{"formula": "reaction of H3O⁺(aq) with the Ta2O5 model cluster TaO(OH)2-OTaO(OH)2 that hydrolyzes the Ta–O bond", "case": "2 extra explicit H2O, [etchant] = 1 M, hydrolysis pathway", "xc": "LC-ωPBE-D3(BJ)/SMD//B3LYP-D4", "remark": "this method missed its lab check; the change with temperature is unreliable; the metal has fewer neighbors than in many solids, so may react far more easily than its film; the metal may hold too few waters; ωB97M-V's barriers on metals are below measured ones; forms with a further bridge, which can be much lower, were left out", "log10 of the Eyring rate per bond in s⁻¹ (80 °C, 1 mol/L of etchant)": 2.6, "log10 of the Eyring rate per bond in s⁻¹ (160 °C, 1 mol/L of etchant)": 4.3}